DFT results

| Crystal | Space group | Functional | Remark | Enthalpy of formation [eV atom⁻¹] |
|---|---|---|---|---|
| CaPdAlSi2 | I-4m2 | AM05 | - | -0.67 |
| Cu6AgIr | P4/mmm | HSE06 | doubtful: it includes the strain energy of another functional's geometry | 0.10 |
| Co3CdO4 | P-4m2 | rev-vdW-DF2 | not the ground state | -0.83 |
| Al4N2PAs | I-42m | WC | - | -0.75 |